DFT results

| formula | symmetry | system | theory | mean density of states in a window of roughly ±0.2 eV centred on EF [states/eV per atom] |
|---|---|---|---|---|
| ordered CdSe0.5Te0.5 | P4/nmm | - | TASK | 0.109 |
| V2Ir3Zn | P4/mmm | at 1.5 GPa | DFT-r2SCAN | 0.851 |